Simulation summary

1. Bi2In4Ba(100) slab [P42/mnm, No. 136], 9.1 Å thick: r2SCAN meta-GGA (remark: doubtful) DOS within ~0.2 eV of EF 0.314 states/eV per atom
2. La2AsSe(110) slab [P4/mmm, No. 123], 9.1 Å thick: r²SCAN+SOC (remark: doubtful) DOS within ~0.2 eV of EF 0.334 states/eV per atom
3. CuAg3(100) slab [P4/nmm, No. 129], 8.5 Å thick: DFT (PBEsol) DOS within ~0.2 eV of EF 0.367 states/eV per atom
4. Zn2AuLaSi(100) slab [Imm2, No. 44], 12.7 Å thick: DFT (PBEsol) DOS within ~0.2 eV of EF 0.490 states/eV per atom